Simulation summary

r2SCAN+rVV10 with HSE06 band edges run on NdSb(100) deposited on CdO(100) (remark: this method failed a lab check: a barrier's change between two metals on one substrate; 4f levels left out) finished: electron barrier = -0.916 eV, hole barrier = 1.79 eV
r2SCAN+rVV10 run on ZrGe2(001)/LiBr(100) interface, fit 2 (remark: this method failed a lab check: work of separation) finished: work of separation = 0.568 J/m²
r2SCAN+rVV10 run on SiC(110) (F-43m)/La2Hf2O7(110) interface finished: work of separation = 1.39 J/m², shortest distance across = 1.67 Å, interface dipole = 1.46 eV
r2SCAN+rVV10 run on hexagonal Co(0001)/PbCl2(001) interface (remark: this method failed a lab check: work of separation) finished: work of separation = 0.811 J/m²
r²SCAN run on Al15Nb2TaZr2 in #139 finished: density = 4.83 g/cm³, energy above competing phases = 33 meV/atom, cohesive energy = 4.75 eV/atom, states at Fermi level = 0.24 per eV per atom
HSE06 with spin–orbit coupling run on GaN/Al0.9375Ga0.0625N on GaN(0001) (remark: this method failed a lab check: barrier for holes) finished: hole barrier from the first layer into the second = 0.492 eV
r2SCAN+rVV10 run on CoAl2O4(110)/AlP(110) interface finished: work of separation = 1.75 J/m², shortest distance across = 1.79 Å, interface dipole = -0.502 eV
r2SCAN+rVV10 run on V2O5(001)/Al2TiO5(010) interface finished: work of separation = 0.247 J/m², shortest distance across = 2.05 Å, interface dipole = -0.681 eV
r2SCAN+rVV10 run on R-3m Bi3Se4(0001) on P-3m1 HfSe2(0001) (remark: this method failed a lab check: work of separation) finished: work of separation = 0.234 J/m²
r²SCAN run on ErAs/InAs(110) contact finished: interface energy = 0.902 J/m²
r²SCAN run on ZrO2 with a MnRu metal gate (remark: a learned potential made the glass) finished: work function of the parted electrode = 4.40 eV, unrelaxed work of separation = 2.28 J/m²
r2SCAN+rVV10 run on WSe2(0001)/LaOF(001) interface finished: work of separation = 0.280 J/m², shortest distance across = 3.00 Å, interface dipole = -0.734 eV